Calculated properties

- BaZr₂As₂O [P4/mmm, no. 123]: DFT (r2SCAN) As 4p electron count per atom (filled states) 4.2, occupied As 4p band centre relative to EF -2.98 eV, O 2p electron count per atom (filled states) 4.9, occupied O 2p band centre relative to EF -6.58 eV